1. triclinic AlGaHgS3Se in P1, no. 1, -1% isotropic strain within the (010) plane: LDA energy relative to the unstrained structure 1.239 meV atom⁻¹, average in-plane normal stress (+ tensile, − compressive) -0.845 GPa
2. tetragonal Al2CuIr in P4/mmm, no. 123: PET-OMAD-S (machine-learned potential) bulk modulus 169 GPa
3. tetragonal AlTa2W in P42/mmc, no. 131: PBEsol lowest ω_opt(Γ) (< 0 if imaginary) -37.21 cm⁻¹
4. tetragonal Ga2MgSe4 in P-42m, no. 111: PBEsol elastic stiffness c33 50.48 GPa, elastic stiffness c44 21.88 GPa, polycrystalline Poisson's ratio ν (Hill average) 0.293, longitudinal wave speed cL in a polycrystal 3.808 km/s, aggregate shear-wave velocity VS 2.059 km/s, ΘD (elastic) 234.5 K
5. tetragonal SnCd2Ti in P4/mmm, no. 123: LDA N(E) within ~0.2 eV of EF 0.460 states/eV per atom, mean carrier speed at the Fermi energy 4.716 10⁵ m/s
6. tetragonal Bi4Mg4Rb3Cs in I4mm, no. 107: HSE06 Γ-point frequency of the computational cell's topmost phonon branch 244.0 cm⁻¹, mixing enthalpy with respect to P4/nmm CsMgBi and P4/nmm RbMgBi 2.037 meV atom⁻¹
7. L12 CrPt3 in Pm-3m: LAK (remark: doubtful) mean carrier speed at the Fermi energy 2.968 10⁵ m/s
8. MgYZn2Ga in I-4m2: MACE-MPA-0 (machine-learned potential) formation energy per atom -0.34 eV/atom
9. rhombohedral Al5P4Sb in R3m, no. 160: PBEsol formation energy per atom -0.43 eV/atom
10. orthorhombic MgCa2PAs in Cmc21, no. 36: GLLB-SC calculated Eg (direct) 2.962 eV
11. rhombohedral Ga5P2As2Sb in R3m, no. 160, +0.5% isotropic strain within the (10-10) plane: PET-OMAD-S (machine-learned potential) energy relative to the unstrained structure 0.455 meV atom⁻¹, average in-plane normal stress (+ tensile, − compressive) 0.642 GPa
12. orthorhombic SnTa3 in Cmcm, no. 63: PBEsol (remark: without LO-TO splitting) highest phonon wavenumber at q = 0 (without LO–TO splitting) 210 cm⁻¹